| compound | system | method | remark | Gibbs free energy change for the reaction at 25 °C [kJ/mol] |
|---|---|---|---|---|
| the aqueous reaction HF + SiHF2(SiH3) → SiF3(SiH3) + H2 | undissociated molecules at 1 mol/L in pure water, no explicit solvent | PBE0-D3(BJ)/SMD//B3LYP-D4 | checked against only a few measurements; the continuum hydrates HF too weakly | -112.6 |